With r2SCAN on r2SCAN+rVV10 geometries, we obtain for an O atom (in a molecule with no bond to the surface; bonded to C; accepting 2 H bonds from O) of intact adsorbed EtCOOH on hydroxylated α-Al2O3(0001), with 15.3 bridging OH per nm² (coverage 0.73 per nm²) a Bader charge of O (ground state) of -1.24 e, a Bader charge of O (with the core hole, counting its charge) of -0.70 e and an adsorbate's gain of Bader electrons with the core hole (which overstates the charge transfer) of 0.09. Calculations on the As_Ga defect near the HfO$_2$-on-GaAs(110) interface (7.1 Å toward the GaAs interior from interface 2, at the lower (110) face of GaAs against HfO$_2$, 4 As neighbour shell) with hybrid DFT (HSE06) (remark: one site in one model) yield a net spin moment (charge state 0) of 0.00 μB, a length of the As atom's shortest bond, to As (charge state 0) of 2.565 Å and an intrinsic atomic orbital (IAO) charge of the As atom (charge state 0) of 0.17 e. With r2SCAN+rVV10, we obtain for the initially bare (110) surface of rutile SnO$_2$ after exchanging 7.0 oxygen atoms per square nanometer for 2 bromine atoms apiece (A = 1.29 nm² per surface cell) (remark: a rebuilt layer, which a real surface needn't reach; sensitive to the slab's thickness) a mean Bader charge (added Br bonded to 1 Sn) of -0.45 e and a mean Br-Sn bond length (added Br bonded to 1 Sn) of 2.461 Å. Calculations on wz-AlN:Zn,Zr with 8.33% Zn and 8.33% Zr as percentages of all cation sites ((0001) layer, -1% biaxial strain, one quasi-random Al$_{40}$Zn$_4$Zr$_4$N$_{48}$ structure, lowest polarization-inversion path found with no constraint on the path, 48 formula units) with r2SCAN+rVV10 yield a volume per cation site (at the transition state) of 21.79 Å³, a c/a ratio (at the transition state) of 1.636 and a calculated band gap (at the transition state) of 2.7 eV. Calculations on C on an interstitial site at the Frank sessile partial dislocation of interstitial type in C (Fd$\bar{3}$m) (Burgers vector 1/3⟨111⟩, line along ⟨110⟩, fault plane (111), core structure: 5/7 ring, with every atom fourfold, one defect per 10.1 Å of line) with DFT (r2SCAN) yield a distance of its best site from the core's centre (charge 0) of 1.4 Å and an excess Voronoi volume of its best site in the clean core (charge 0) of 8.3 %. Calculations on NH$_2$NH on acac-precovered Mo(110) (2.3 acac/nm²) (1.75 nm² cell, acac: acetylacetonate) with RPBE//rev-vdW-DF2 (remark: the same calculation in rev-vdW-DF2 missed its lab check on clean surfaces; the layer has a lower arrangement that the search missed) yield a formation energy (against NH3(g) and H2(g)) of 1.18 eV. With ωB97M-V//ωB97X-D3(BJ), we obtain for the gas-phase dissociative ionization e⁻ + Pt(CO)3(CNMe) → Pt(CO)2(CNMe)⁺ + CO + 2 e⁻ (CNMe: methyl isocyanide) (remark: not checked against measurements; far from the other functionals) a thermochemical threshold energy at 0 K of 7.89 eV. Calculations on a dangling bond of N3≡Ga• type near the SiO$_2$ interface with both polar faces of Al$_{0.25}$Ga$_{0.75}$N (0.6 Å into the Al0.25Ga0.75N from interface 1, the metal face, (0001), of Al0.25Ga0.75N against SiO2, total charge 0, reaction: among the atoms of Ga-Cl + H2O, a step that breaks Al-Cl and forms Al-O) with HISS (remark: one path at one site in one model; not checked against measurements) yield an energy of the final state relative to the neutral passivated site alone and H2O in the gas of -1.53 eV. Calculations on an O atom (bonded to 1 In and 3 Zn; 3.44 Å from the defect) at an O vacancy holding one H (charge -1; as H on metal; the missing O was bonded to 2 In and 2 Zn; nearest metals Zn at 1.7 Å, In at 1.8 Å, Zn at 2.0 Å, In at 2.4 Å and In at 3.5 Å) in a-In–Ga–Zn–O with cation ratio In:Ga:Zn = 2:1:3 with HSE06 on r2SCAN geometries (remark: such values missed their lab check; a learned potential made the glass; it may ionize in a larger cell; metals trap two of the electrons, and in HSE06 such forms are almost never as stable as charge +1) yield a quadrupole coupling C_Q of ¹⁷O of -2.73 MHz. Calculations on the removal of one surface atom as SiF(g) on Si(100)-(2×1), with one Br on each dimer atom, after replacing 1.7 Br per nm² by F (1.18 nm² cell) with rev-vdW-DF2//r2SCAN+rVV10 (remark: not checked against measurements; an upper bound) yield a removal energy (at the easiest site found, with any ligands taken from the surface) of 5.64 eV. Calculations on a missing arsenic atom near the interface of In$_{0.5}$Ga$_{0.5}$P coherently grown on GaAs(001) (GaAs side of interface 1, depth 2.1 Å, 4 Ga first neighbours) with hybrid DFT (HSE06) (remark: one site in one model) yield a net spin moment (charge state -2) of 1 μB, a shortest distance across the vacancy, Ga-Ga (charge state -2) of 2.51 Å and a largest Hirshfeld spin of one atom, on Ga (charge state -2) of 0.19 μB. Calculations on CpH adsorbed on Al/Cu-terminated η2-CuAl(001) (axes b < c < a) with rev-vdW-DF2 yield a shortest bond from adsorbate C to surface Al of 2.08 Å and a longest C-C bond length within the adsorbate of 1.56 Å. Calculations on S on O's site in α-quartz SiO2 (P3221) (charge +1, C1 symmetry, atom: the defect's S, with 2 Si as neighbours) with DFT (r2SCAN) yield a single-atom (Einstein) wavenumber (stiffest axis, with all other atoms held) of 397 cm-1, a single-atom (Einstein) wavenumber (middle axis, with all other atoms held) of 320 cm-1 and a single-atom (Einstein) wavenumber (softest axis, with all other atoms held) of 163 cm-1. Calculations on an ordered monolayer of the carboxylic acid C7H6O2 (R-COOH → RCOO* + ½ H2, R = phenyl) on bare θ-TaN(0001), Ta termination (molecules packed at 3.84 per nm², 2 to a cell) with rev-vdW-DF2 (remark: a carboxylate has bent over, and binds through its carbon too; a ring has leant over, and binds through its carbons) yield a mean number of bonds to the surface of 6 per molecule, a mean bond length from the molecule's O to the surface's Ta of 2.02 Å and a mean bond length from the molecule's C to the surface's Ta of 2.42 Å. Calculations on an In atom (bonded to 5 O; 3.95 Å from the defect) at interstitial H (charge -1; as a hydroxyl; nearest metals Zn at 2.5 Å, In at 2.6 Å, In at 2.8 Å, Zn at 2.8 Å and In at 3.5 Å) in a-InZnO (In:Zn = 1:1) with DFT (r2SCAN) (remark: not checked against measurements; a learned potential made the glass; it may ionize in a larger cell; metals trap two of the electrons, and in HSE06 such forms are almost never as stable as charge +1; includes a lasting rearrangement of the glass; without the cell's charged background, about 0.2 eV higher per unit of positive charge; with the core hole its sign may differ) yield an initial-state In 1s binding-energy shift (relative to its element's mean in the defect-free film) of -0.04 eV and an initial-state In 1s binding-energy shift (relative to the same atom without the defect) of 0.11 eV. Calculations on the O-O pair (O$_\text{i}$–O$_\text{i}$) in β-N$_4$Si$_3$ (spin-polarized, total moment 0 μB at charge state 0 and 1 μB at charge state -1, not the lowest-energy structure but a metastable one at charge state -1) with HISS yield a mass-weighted displacement ΔQ between the charge states (0/-1) of 2.43 amu^½ Å and a largest displacement of an atom between the charge states (0/-1) of 0.37 Å. With DFT (r2SCAN), we obtain for Tc incorporated on the Al sublattice (Tc$_\text{Al}$) in 2H-AlN (spin-polarized, total moment 0 μB at charge state 0 and 1 μB at charge state -1, not the lowest-energy structure but a metastable one at charge state -1) (remark: such values missed their lab check) a relaxation energy (charge 0, from the geometry of charge -1) of 0.75 eV, a Huang Rhys factor (charge 0, from the geometry of charge -1) of 11, an effective phonon energy (charge 0, along the 0/-1 configuration coordinate) of 62 meV, a relaxation energy (charge -1, from the geometry of charge 0) of 0.71 eV, a Huang Rhys factor (charge -1, from the geometry of charge 0) of 11 and an effective phonon energy (charge -1, along the 0/-1 configuration coordinate) of 58 meV. With rev-vdW-DF2, we obtain for a 5-atom Mo cluster on clean h-La$_2$O$_3$(0001) (non-reacted adsorption configuration) (remark: the same calculation in r2SCAN+rVV10 missed its lab check) an energy of the heaped or upright form less the flat-lying form of -0.45 eV. Calculations on a Zn atom (bonded to 5 O; 3.91 Å from the defect) at an O vacancy with one H 4.1 Å away (charge -1; as H on metal; the missing O was bonded to 1 In and 3 Zn; the metals nearest to the vacant site are In at 1.4 Å, Zn at 1.8 Å, Zn at 2.1 Å, Zn at 2.7 Å and Zn at 3.3 Å) in amorphous In-Zn oxide (In:Zn = 1:3) with DFT (r2SCAN) (remark: not checked against measurements; a learned potential made the glass; it may ionize in a larger cell; metals trap two of the electrons, and in HSE06 such forms are almost never as stable as charge +1; without the cell's charged background, about 0.2 eV higher per unit of positive charge; with the core hole its sign may differ) yield an initial-state Zn 1s binding-energy shift (relative to its element's mean in the defect-free film) of -0.38 eV and an initial-state Zn 1s binding-energy shift (relative to the same atom without the defect) of -0.11 eV. With rev-vdW-DF2 + harmonic transition-state theory, we obtain for subsurface F migration toward the (0001) surface of Ti (1.9 F/nm², subsurface (≤ 2.15 Å deep) → surface, most stable site of each) (remark: not checked against measurements; magnetic, but relaxed without spin) a log10 of the rate constant in s⁻¹ (200 °C) of 11.0, a log10 of the rate constant in s⁻¹ (300 °C) of 11.3 and a log10 of the rate constant in s⁻¹ (400 °C) of 11.6. Calculations on the N-W pair (N$_\text{O}$–W$_\text{In}$) in GaInO$_4$Zn (P2/m) (Ga and Zn ordered in rows, charge +1, spin 1/2, on the In site with 6 O at a mean 2.19 Å and the O site with 1 Ga and 3 In at a mean 2.15 Å, about Cs symmetry, nucleus: Zn with 4 O at 1.96 to 2.02 Å, 3.64 Å from the atom with the most spin, mean of 2 alike) with r2SCAN on HSE06 geometries (remark: sensitive to the k-mesh) yield a quadrupole coupling eQVzz/h of ⁶⁷Zn of 5.38 MHz and a net spin on the atom (in its Voronoi cell) of 0.002 electrons. Calculations on the gas-phase dissociative ionization e⁻ + SeCl(OtBu) → Se(OtBu)⁺ + Cl + 2 e⁻ with CCSD(T)//ωB97X-D3(BJ) (remark: not checked against measurements) yield a thermochemical threshold energy at 0 K of 10.86 eV. With transition-state theory on PBEsol with r2SCAN+rVV10's prefactor, we obtain for an individual F atom on the (110) surface of Ag (remark: the same calculation in r2SCAN+rVV10 missed its lab check on barriers; only a scale, as the barrier is under 3 kT) a rate per path of hopping in the easiest direction (100 °C) of 2.7e+11 s⁻¹, a rate per path of hopping in the easiest direction (250 °C) of 6.3e+11 s⁻¹ and a rate per path of hopping in the easiest direction (400 °C) of 1e+12 s⁻¹. With r2SCAN+rVV10, we obtain for the H$_2$ + bare TiN(111) (Ti-terminated) system (molecular adsorption, coverage 1.08 nm⁻²) (remark: the slab's magnetism is unchecked; the slab's magnetism is probably much exaggerated; at best metastable, as a reacted form is lower in r2SCAN+rVV10) a shortest bond from adsorbate H to surface Ti of 1.88 Å and a largest change in H-H bond length on adsorption of 0.119 Å. With DD-PBE0 on HSE06 geometries, we obtain for Mo on Zn's site in wurtzite ZnO (P63mc) (charge +3, spin 1/2, about Cs symmetry, nucleus: Mo with 5 O at 1.79 to 2.16 Å, part of the defect and with the most spin) a net spin on the atom (in its Voronoi cell) of 0.789 electrons. Calculations on the exchange reaction HfCl$_4$(g) + In(CH$_3$)$_3$(g) → Hf(CH$_3$)Cl$_3$(g) + In(CH$_3$)$_2$Cl(g) with transition-state theory with Eckart tunneling on ωB97M-V//ωB97X-D3(BJ) (remark: not checked against measurements; overstated, as the saddle lies below the reactants) yield a log10 of the rate constant in cm³ molecule⁻¹ s⁻¹ (100 °C, high-pressure limit) of -12.6, a log10 of the rate constant in cm³ molecule⁻¹ s⁻¹ (200 °C, high-pressure limit) of -13.0, a log10 of the rate constant in cm³ molecule⁻¹ s⁻¹ (300 °C, high-pressure limit) of -13.3 and a log10 of the rate constant in cm³ molecule⁻¹ s⁻¹ (400 °C, high-pressure limit) of -13.5. With DFT (r2SCAN), we obtain for an In atom (bonded to 5 O; 3.79 Å from the defect) at interstitial H (charge -1; as a hydroxyl; nearest metals Zn at 2.6 Å, In at 2.7 Å, Ga at 2.8 Å, Zn at 2.8 Å and In at 2.8 Å) in a-In–Ga–Zn–O with cation ratio In:Ga:Zn = 5:1:6 (remark: such values missed their lab check, which had only other elements; a learned potential made the glass; it may ionize in a larger cell; metals trap two of the electrons, and in HSE06 such forms are almost never as stable as charge +1) a quadrupole coupling C_Q of ¹¹⁵In of -264 MHz and a field-gradient asymmetry η of 0.82. Calculations on the vacancy-H pair (V$_\text{O}$–H$_\text{i}$) in monoclinic HfO$_2$ (P2$_1$/c) (O site with 4 Hf ligands, mean bond length 2.20 Å, net spin moment 1 μB when the charge is 0 and 0 μB when it is -1, metastable geometry at charge 0) with DD-r2SCAN (remark: one charge is never the lowest (negative U); one vibration describes it poorly; such values missed their lab check) yield a Huang Rhys factor (charge 0, from the geometry of charge -1) of 33, an effective phonon energy (charge 0, along the 0/-1 configuration coordinate) of 47 meV, a Huang Rhys factor (charge -1, from the geometry of charge 0) of 25 and an effective phonon energy (charge -1, along the 0/-1 configuration coordinate) of 42 meV. Calculations on K on Al's site in MgAl2O4 spinel (Fd-3m) with hybrid DFT (HSE06) yield a zero phonon line (electron capture at charge -1) of 5.33 eV, a relaxation energy (electron capture at charge -1) of 1.22 eV, a mean phonon energy (electron capture at charge -1) of 71 meV, a lower bound on the Huang Rhys factor (electron capture at charge -1) of 17.2, a classical barrier to nonradiative capture (electron capture at charge -1) of 3.47 eV and an emission peak if radiative (electron capture at charge -1) of 4.11 eV. Calculations on Zn substituting for Mo in amorphous MoN (average over sites) with DFT (r2SCAN) (remark: not checked against measurements; a learned potential made the glass) yield a substitution energy (against bulk Zn and bulk Mo) of 1.42 eV. With r2SCAN+rVV10//rev-vdW-DF2, we obtain for the MoI$_3$–I bond-breaking step MoI$_4$* → MoI$_3$* + I* on Si-terminated Mo$_3$Si(110) with 3.7 N(CH$_3$)$_2$ nm⁻² preadsorbed (lateral cell area: 1.35 nm²) (remark: the same calculation in rev-vdW-DF2 missed its lab check on clean surfaces' barriers; the barrier may be too high, as the path starts above the reactants' lowest state; the layer rearranges into a higher form than its reference, and a lower one may exist; the search may have missed a lower arrangement of the layer) an energy of the transition state less that on the clean surface, both relative to the gas of 2.96 eV. With harmonic transition-state theory on optB88-vdW//rev-vdW-DF2, we obtain for the decomposition of *RhCl(PF₃)₂ to *RhCl(PF₃) and *PF₃ on NH-modified Rh(211) (NH coverage 7.9 nm⁻²) (1.78 nm² cell) (remark: the same calculation in rev-vdW-DF2 missed its lab check on clean surfaces' barriers; an adsorbed state may be short-lived; it may split as it lands; the saddle has no imaginary mode on a rigid slab; may be too fast, as any rise to the separated fragments isn't counted) a log10 of the forward rate constant in s⁻¹ (200 °C) of 10.5, a log10 of the forward rate constant in s⁻¹ (300 °C) of 10.6 and a log10 of the forward rate constant in s⁻¹ (400 °C) of 10.8.